Computed values

| formula | symmetry | case | theory | remark | result |
|---|---|---|---|---|---|
| tetragonal intermetallic Eu<sub>2</sub>Zn<sub>7</sub>Al | P-4m2 | - | SevenNet-0 (machine-learned potential) | - | E<sub>form</sub> -0.30 eV per atom |
| Bi3SbSeTe5 | R3m | - | rev-vdW-DF2 | doubtful: the gap is so narrow that the bands may be inverted | harmonic mean of the directional hole effective masses 0.099 m₀ |
| rhombohedral gold vanadium fluoride AuVF<sub>6</sub> | R-3 | uniaxial strain ε = +2% along [0001] | M05-2X | - | computed band gap E<sub>g</sub> 5.12 eV |
| CdHg3S3Te | R3m | - | LDA | - | E<sub>form</sub> -0.30 eV per atom |